Computed values

HSE06-D3//r²SCAN+rVV10 predicts that AlMe3 adsorbed on bare Si0.5Ge0.5(100), with buckled dimers (p(2×2)) (coverage 0.82 per nm², reacted: split into AlC2H6 (on Ge and Si) and CH3 (on Si), 1 Al-C bond opened) (remark: the same calculation in r2SCAN+rVV10 missed its lab check; one random arrangement of the alloy; counts from the monomer, though the vapour can be largely dimers) has a reactive adsorption energy from the gas (negative if exothermic) of -2.54 eV.
RPBE-D3//r²SCAN+rVV10 predicts that SiMe3(OMe) adsorbed on bare α-Al2O3(0001) (coverage 0.73 per nm², reacted: split into SiC3H9O (on Al and O) and CH3 (on Al), 1 Si-C bond opened) (remark: not checked against measurements; other products may be lower) has a reactive adsorption energy from the gas (negative if exothermic) of -1.89 eV.
RPBE-D3//r²SCAN+rVV10 gives benzaldehyde adsorbed on Si(100)-(2×1), with one H on each dimer atom (coverage 0.85 per nm², reacted: C7H7O (with H from the surface, on Si)) (remark: not checked against measurements; other products may be lower) a reactive adsorption energy from the gas (negative if exothermic) of -1.40 eV.
ωB97M-V//r²SCAN+rVV10 predicts that WF₆(ads) on dehydrated amorphous SiO₂, 1.4 free OH per 100 Å², strained Si exposed (coverage 0.69 per nm², reacted: split into WF5 (on O) and F (on Si), 1 W-F bond opened) (remark: the same calculation in r2SCAN+rVV10 missed its lab check; one small patch, and a learned potential made the glass; the surface is metastable, as it has a lower form; other products may be lower) has a reactive adsorption energy from the gas (negative if exothermic) of -3.52 eV.
vdW-DF2 predicts that SiMe3(OEt) adsorbed on Mo(110), with half a layer of O in threefold hollows (2×1) (coverage 0.89 per nm², reacted: split into SiC3H9 (on O) and C2H5O (on Mo), 1 Si-O bond opened) (remark: not checked against measurements; other products may be lower) has a reactive adsorption energy from the gas (negative if exothermic) of -1.51 eV.
HSE06-D3//r²SCAN+rVV10 gives trisilylamine adsorbed on bare monoclinic ZrO2(-111) (coverage 0.75 per nm², reacted: split into SiH3 (on O) and Si2NH6 (on Zr), 1 Si-N bond opened) (remark: not checked against measurements; other products may be lower) a reactive adsorption energy from the gas (negative if exothermic) of -2.81 eV.
r²SCAN+rVV10 gives HCl on the (111) face of fluorinated bixbyite In₂O₃ with 10.1 F/nm² (coverage 0.56 per nm², reacted: split into Cl (on In) and H (on F), 1 Cl-H bond opened) (remark: not checked against measurements; one of several forms of this termination; other products may be lower) a reactive adsorption energy from the gas (negative if exothermic) of -1.17 eV.
r²SCAN+rVV10 gives MgCp2 adsorbed on bare Co(0001) (coverage 1.19 per nm², reacted: split into MgC5H5 (on Co) and C5H5 (on Co), 5 Mg-C bonds opened) (remark: this method missed its lab check; other products may be lower) a reactive adsorption energy from the gas (negative if exothermic) of -2.63 eV.
rev-vdW-DF2 gives EtI adsorbed on bare Ru(0001) (coverage 0.99 per nm², reacted: split into C2H5 (on Ru) and I (on Ru), 1 I-C bond opened) (remark: the same calculation in r2SCAN+rVV10 missed its lab check; other products may be lower) a reactive adsorption energy from the gas (negative if exothermic) of -2.96 eV.
ωB97M-V//r²SCAN+rVV10 predicts that HBr/AlN(101̄0), clean surface (coverage 1.08 per nm², reacted: split into Br (on Al) and H (on N), 1 Br-H bond opened) (remark: not checked against measurements; other products may be lower) has a reactive adsorption energy from the gas (negative if exothermic) of -3.52 eV.
RPBE-D3//r²SCAN+rVV10 predicts that SiMe3Cl adsorbed on bare anatase TiO2(101) (coverage 0.86 per nm², reacted: split into SiC3H9 (on O) and Cl (on Ti), 1 Si-Cl bond opened) (remark: not checked against measurements; other products may be lower) has a reactive adsorption energy from the gas (negative if exothermic) of -1.17 eV.
r²SCAN+rVV10 gives SiHCl₃ adsorbed on the hydroxylated bixbyite Y₂O₃ (111) surface (3.1 bridging OH nm⁻²) (coverage 0.52 per nm², reacted: split into SiHCl2 (on O) and Cl (on Y), 1 Si-Cl bond opened) (remark: not checked against measurements; other products may be lower) a reactive adsorption energy from the gas (negative if exothermic) of -3.52 eV.